{"formula": "GaBAs2", "sg": "R3m, #160", "case": "under 2.5 GPa pressure", "xc": "r2SCAN", "calculated band gap Eg [eV]": 0.59}
{"formula": "Zr2S", "sg": "P63/mmc, #194", "case": "-0.75% [0001] uniaxial strain", "xc": "LDA", "calculated band gap Eg [eV]": 0.00}
{"formula": "CoAuP", "sg": "P4/nmm, #129", "xc": "HSE06", "calculated band gap Eg [eV]": 0.00}
{"formula": "MgAl4As4Se", "sg": "R3m, #160", "xc": "GW (G0W0@r2SCAN)", "calculated band gap Eg [eV]": 2.24}
{"formula": "CrCo3", "sg": "Pm-3m, #221", "xc": "LAK", "calculated band gap Eg [eV]": 0.00}
{"formula": "H2SO4", "sg": "C2/c", "case": "at 6 GPa", "xc": "r2SCAN+rVV10", "calculated band gap Eg [eV]": 7.32}
{"formula": "MgZn4S3Se2", "sg": "R3m, #160", "case": "+3.6% [1-100] uniaxial strain", "xc": "HSE06", "calculated band gap Eg [eV]": 2.46}
{"formula": "Y2SbSe", "sg": "P4/mmm, #123", "xc": "PBEsol", "calculated band gap Eg [eV]": 0.00}